First-principles data

crystal  symmetry  system  theory  remark  result
rock-salt AlN co-doped with 12.5 at.% Be and 12.5 at.% Ti (cation basis)  -  stress-free, one quasi-random Al36Be6Ti6N48 cell  r²SCAN  the same calculation in r2SCAN+rVV10 missed its lab check  energy relative to the wurtzite phase 266.5 meV per formula unit
h-BN  No. 194  C-on-N substitution adjacent to a C-on-N substitution (C_N–C_N), at the measured lattice, charge -1, spin 1/2, about C2v symmetry, nucleus: B with 3 N at 1.43 to 1.46 Å, 2.91 Å from the atom with the most spin, mean of 2 alike  PBEsol on HSE06 geometries  -  isotropic ¹¹B hyperfine coupling a -1.10 MHz; axial ¹¹B hyperfine coupling b (A∥ = a + 2b) 0.28 MHz; quadrupole coupling eQVzz/h of ¹¹B 3.43 MHz; net spin on the atom (in its Voronoi cell) 0.000 electrons
O diffusion toward the surface at the Si-terminated (021) face of C49-phase TiSi2  -  axes a < c < b, 1.2 O atoms/nm², from its most stable site 2.37 to 4.73 Å deep to that up to 2.37 Å deep  BEEF-vdW on rescaled rev-vdW-DF2 geometries  not checked against measurements; the real surface would probably be partly covered by its own adatoms  overall barrier (without zero-point energy) 0.42 eV
TaC  Fm-3m  Rh migration by the vacancy mechanism, on Ta's site, paired with a vacancy of Ta  RPBE on r2SCAN geometries  not checked against measurements  solute-vacancy binding energy (positive if they attract) 0.33 eV
m-ZrO2  -  La-on-Zr substitution adjacent to an O vacancy (La_Zr–V_O), charge +2, spin 1/2, on the O site with 3 Zr at a mean 2.09 Å, about C1 symmetry, nucleus: Zr with 7 O at 2.07 to 2.22 Å, 4.37 Å from the atom with the most spin  PBEsol on HSE06 geometries  the isotropic part lacks core polarization  axial ⁹¹Zr hyperfine coupling b (A∥ = a + 2b) -1.06 MHz
Mn replacing Cu at the coincident-site interface formed by Al-terminated θ-CuAl2(001) and Ta-terminated WC-type TaN(0001)  -  one solute atom per 1.08 nm², matched at 3:15 surface cells, rotated by 15°, TaN strained by 0.1% and -3.7%  r²SCAN  not checked against measurements; an idealized interface, with no sites tried inside the TaN; may depend strongly on the coverage; the host has moments that may be an artifact; the conductor would break within itself first; the fracture surfaces are metastable  free-surface segregation energy from a substitutional site in bulk CuAl2 (negative if bound) (solute on the CuAl2 fracture surface) -0.66 eV
gaseous Dy(bipy)(hfac)3  -  from the crystal with space group P21/c, 8 formula units per primitive cell, an ordered model of a disordered crystal  rev-vdW-DF2  -  dipole moment 10.58 D; mean Dy-O bond length 2.323 Å; mean Dy-N bond length 2.519 Å
cleavage of the Ga–N bond by aqueous OH⁻ in the GaCl2(H2O)-NHGa(OH)2(H2O) cluster model of GaN  -  3 further explicit waters, etchant at 1 mol/L, hydrolysis  r2SCAN-D4/SMD//B3LYP-D4  this method missed its lab check; includes the metal's uptake of water; the metal may hold too few waters; forms with a further bridge, which can be much lower, were left out  Gibbs energy of the reactant complex relative to the separated reactants (25 °C) -61.2 kJ/mol; Gibbs energy of the transition state relative to the separated reactants (Ga-N breaks, 25 °C) -3.2 kJ/mol; Gibbs energy of the product complex relative to the separated reactants (25 °C) -73.5 kJ/mol
0°-aligned WS2 bilayer undergoing interlayer slip from AbA-BcB to AbA-CaC stacking  -  at +4% biaxial strain, sites lettered from the bottom, anions in capitals  optB86b-vdW  not checked against measurements; this method probably binds layers somewhat too strongly  interlayer binding energy 24.16 meV/Å²; sliding barrier 16.94 meV per unit cell; sliding barrier per area 1.802 meV/Å²
Si at the Σ13 symmetric tilt grain boundary of fcc Cu with boundary plane (510) and tilt axis [001]  -  one solute atom per 0.98 nm²  PBEsol  the same calculation in r2SCAN missed its lab check  segregation energy from a substitutional site in bulk Cu (negative if bound) (most stable site) -0.33 eV
uncovered (110) face of molybdenum  -  F atom (bonded to C, and to Mo of the surface; one of 2 alike) of intact adsorbed CF3, coverage 0.89 per nm²  r2SCAN ΔSCF on r2SCAN+rVV10 geometries  its lab check passed, but had no case like this  core-level F 1s binding energy (from the Fermi level, calibrated to one measured line) 686.36 eV
interstitially incorporated Nb in amorphous Ti37Al27C36  -  relaxed from the largest voids, mean over sites  r²SCAN  not checked against measurements; a learned potential made the glass; an estimate, as the glass settled further at some sites  solution energy (against bulk Nb) 0.12 eV
α-quartz SiO2(10-10) with 7.6 vicinal silanols per nm²  -  surface O atom (bonded to H and Si, and to Ga of the adsorbate; donating an H bond to O; level with the adsorbate-free surface's top heavy atom) beside intact adsorbed GaMe3, coverage 0.76 per nm²  r2SCAN ΔSCF on r2SCAN+rVV10 geometries  its lab check passed, but had no case like this  core-level O 1s binding energy (from the vacuum level of the adsorbate-free surface, calibrated to one measured line) 538.44 eV; core-level O 1s binding-energy shift (relative to the substrate's own line) 0.32 eV; initial-state part of the O 1s shift (relative to the substrate's own line) 0.25 eV; final-state (screening) part of the O 1s shift (relative to the substrate's own line) 0.07 eV
Si  -  Ga substitutional adjacent to a Fe interstitial defect (Ga_Si–Fe_i), net spin 4 μB at charge +1 and 3 μB at charge 0  DD-r2SCAN  -  mass-weighted displacement ΔQ between the charge states (+1/0) 1.42 amu^½ Å; largest displacement of an atom between the charge states (+1/0) 0.15 Å
the aqueous cleavage of the Ge-O bond of Ge(OH)-OGeOH (a cluster model of GeO) by HCl  -  3 further explicit waters, etchant at 1 mol/L, its parts already together, associative path  PBE0-D3(BJ)/SMD//B3LYP-D4  this method missed its lab check  Gibbs energy of the product complex relative to the separated reactants (25 °C) -34.8 kJ/mol
reaction Al(Me-amd)I2* → Al(Me-amd)I* + I* on Al/Cu-terminated θ-CuAl2(101)  -  Me-amd: N,N'-dimethylacetamidinate  harmonic transition-state theory on optB88-vdW//rev-vdW-DF2  the same calculation in rev-vdW-DF2 missed its lab check on barriers; the saddle has no imaginary mode on a rigid slab  log10 of the forward rate constant in s⁻¹ (200 °C) 12.0; log10 of the forward rate constant in s⁻¹ (300 °C) 12.1; log10 of the forward rate constant in s⁻¹ (400 °C) 12.2; log10 of the backward rate constant in s⁻¹ (300 °C, per site at unit coverages) 10.7; log10 of the reaction probability per collision from the gas (300 °C) 0.0
polar orthorhombic (Pca21) ZrO2 with Sr on 3.12% of the cation sites and Nb on 6.25% of the cation sites  -  stress-free, one quasi-random Zr29Nb2SrO64 cell  HSE06  not checked against measurements  Hill bulk modulus 191 GPa; Hill shear modulus 102 GPa
hexagonal titanium silicide Ti5Si3  No. 193  one N atom captured by the Si monovacancy, N next to 4 Ti  r²SCAN  not checked against measurements; a site further from the vacancy may bind it more  binding energy of interstitial N to the vacancy (positive if they attract, without zero-point energy) -0.92 eV; binding energy of interstitial N to the vacancy (positive if they attract, with zero-point energy) -0.89 eV
amorphous Al2O3 with 7.2 OH per nm²  -  surface Al atom (bonded to 5 O, and to O of the adsorbate; 2.0 Å below the adsorbate-free surface's top heavy atom) beside intact adsorbed Ti(OiPr)4, coverage 0.45 per nm²  PBEsol ΔSCF on r2SCAN+rVV10 geometries  its lab check passed, but had no case like this; one small patch, and a learned potential made the glass; the surface is metastable, as it has a lower form; a bond of the surface opens  core-level Al 2p3/2 binding-energy shift (relative to the substrate's own line) 0.57 eV
formation of [Y(NO3)(OH)(H2O)5]⁺(aq) from [Y(NO3)(H2O)7]²⁺(aq) with release of H⁺ and H2O into solution  -  ligand, in any protonation state: nitrate  ωB97M-V/SMD//B3LYP-D4 with no outer waters and a literature proton hydration energy  this method missed its lab check; the method's mean absolute error on like measurements is 4.1 log units  pKa at 25 °C 5.2; standard Gibbs energy of reaction at 25 °C 29.6 kJ/mol
amorphous InGaZnO4 (cooled at 3 K/ps)  -  Zn atom (bonded to 4 O at 1.91 to 2.07 Å), defect-free, quenched sample 6  HSE06 on r2SCAN geometries  such values missed their lab check; a learned potential made the glass  quadrupole coupling C_Q of ⁶⁷Zn -25.2 MHz
non-crystalline In–Ga–Zn oxide with [In]:[Ga]:[Zn] = 1:2:1  -  H atom (of a hydroxyl; nearest O at 0.971 and 2.40 Å; its O has In at 2.17 Å (which has 5 O), In at 2.26 Å (6 O), Zn at 2.26 Å (5 O)) at interstitial H (charge +1; as a hydroxyl; nearest metals In at 2.6 Å, Zn at 2.7 Å, In at 2.8 Å, Zn at 2.9 Å and In at 3.0 Å)  r²SCAN  such values missed their lab check, which had only other elements; a learned potential made the glass  quadrupole coupling C_Q of ²H 0.285 MHz; field-gradient asymmetry η 0.04
MoP  P-6m2  free-standing 0.65 nm thick (11-20) film, 4 atomic layers, with 5.6 O atoms/nm² adsorbed in an ordered layer on the top face, 300 K, current along [1-100]  PBEsol on rescaled r2SCAN geometries  not checked against measurements; a lower magnetic state may have been missed; functionals differ widely on its moments  ballistic conductance per width 1.80 G₀/nm; ballistic conductance per cross-sectional area 0.216 ×10¹⁵ S/m²; ratio to the bulk's ballistic conductance per area 0.349; ratio to the bulk's conductivity (at the same constant relaxation time) 0.0928; ratio to the clean film's ballistic conductance (along the same crystal direction) 0.557
reaction 5 MoO2Br2(g) + 8 SiHCl3(g) + 18 H2(g) → Mo5Si3(s) + 5 SiBr2(g) + 24 HCl(g) + 10 H2O(g)  -  -  ωB97M-V with measured sublimation enthalpies and rev-vdW-DF2's formation energy of the solid  this method missed its lab check  reaction enthalpy at 298 K 9.92 eV
the reaction IrCp(CO)2* → Ir(cyclo[CCHCHCHCH])(CO)2* + H* on Ir(100)  -  -  RPBE//rev-vdW-DF2  this method puts whole depositions too far uphill; an adsorbate's ring lies on the surface, and has nearly left its metal  reaction energy (each species adsorbed separately) -0.56 eV
amorphous oxide of Ga and Zn in the atomic ratio 1:1  -  O atom (neighbours Ga at 1.77 Å (which has 4 O), Ga at 1.78 Å (4 O)), defect-free, quenched sample 8, 1 eV broadening, energy scale calibrated to ZnO's measured peak  r2SCAN with half a core hole  not checked against measurements; a learned potential made the glass  peak cross-section of the O K-edge absorption (1st of 3 peaks) 1.20 Mb; peak cross-section of the O K-edge absorption (2nd of 3 peaks) 0.56 Mb; peak cross-section of the O K-edge absorption (3rd of 3 peaks) 0.55 Mb
Er:ZrO2 in the antipolar Pbca phase, 6.25 cation% Er, with compensating V_O on 1.56% of O sites  -  clamped to the polar phase's (111) plane at 0% biaxial strain, in its own lowest orientation, one quasi-random Zr30Er2O63 cell  r2SCAN+rVV10  -  effective coordination number of Er 6.4; mean bond length of Er 2.250 Å; effective coordination number of Zr 6.7; mean bond length of Zr 2.148 Å; effective coordination number of O 3.4; mean bond length of O 2.151 Å
tetragonal GeO2  -  K-on-Ge substitution (K_Ge)  DD-RSH-CAM  a charge may not be stable; the host's gap may be too wide  transition level above valence band (-1/-2) 2.73 eV; transition level below conduction band (-1/-2) 2.46 eV; transition level above valence band (-2/-3) 2.85 eV; transition level below conduction band (-2/-3) 2.34 eV
aqueous cleavage of the Ge-O bond of GeH2(GeH3)-OH (a cluster model of germanium) by water  -  3 further explicit waters, in pure water, associative path  PBE0-D3(BJ)/SMD//B3LYP-D4  this method missed its lab check; in ωB97M-V/SMD it lies below a neighboring minimum, so is no barrier from that side  Gibbs energy of the first transition state relative to the separated reactants (Ge-O forms and 2 H transfers, 25 °C) 91.7 kJ/mol; Gibbs energy of the second transition state relative to the separated reactants (Ge-O breaks and 2 H transfers, 25 °C) 93.4 kJ/mol
reaction CH* → C* + H* on Al/Cu-terminated η2-CuAl(001) (axes b < c < a)  -  -  r2SCAN+rVV10//rev-vdW-DF2  the same calculation in rev-vdW-DF2 missed its lab check  activation barrier from the adsorbed reactant 2.23 eV
an O vacancy near the interface of amorphous HfO2 on monolayer WS2  -  3.2 Å into the amorphous HfO2 from interface 1, total charge 0, reaction: among the atoms of the O vacancy + H2, a step that breaks Hf-H and forms Hf-H  HSE06+D3(BJ)  one path at one site in one model; the start was held apart, and is no minimum; not checked against measurements  reaction energy (final less initial state) -1.39 eV
single iodine atom substituted into the ruthenium lattice 4.4 Å beneath the (10-11) face  -  -  BEEF-vdW on rescaled rev-vdW-DF2 geometries  the same calculation in rev-vdW-DF2 missed its lab check on pure metals  substitution energy (I taken from gaseous HI minus ½ H2, Ru returned to solid Ru) 3.59 eV